Q: What does HSE06 give for the (001) surface of MgB$_{4}$ (magnesium boride) (#62) (film thickness 7.4 Å)?
A: The VBM depth below vacuum is 3.7 eV.

Task: estimate the PBEsol result for a (112̄0)-oriented surface of BeHgS₄Zn₂ (#160) (5.6 Å thick).
Answer: VBM depth below vacuum 6.1 eV

Q: What does r²SCAN+rVV10 give for the (11$\bar{2}$0) surface of CaZnSi (calcium zinc silicide) (#194) (film thickness 4.2 Å)?
A: The VBM depth below vacuum is 3.4 eV.

Q: What does LDA give for the (11-20) surface of PbS (P63/mmc) (8.1 Å film)?
A: The VBM depth below vacuum is 4.7 eV.
As measured, PbS (Fm-3m) has an ionisation energy of 5 eV (photoemission threshold).

Task: estimate the LDA result for the (11-20) surface of CdZn2Se3 (P3m1) (4.1 Å film).
Answer: VBM depth below vacuum 6.0 eV

Task: estimate the LDA result for a sheet of MgMoO4 (C2/c) (1 layer).
Answer: VBM depth below vacuum 8.1 eV

Q: What does r2SCAN give for a sheet of HfSSe (C2/m) (3 layers)?
A: The VBM depth below vacuum is 6.1 eV.

Task: estimate the rVV10 result for a sheet of MoO2Cl2 (Cc) (1 layer).
Answer: VBM depth below vacuum 8.1 eV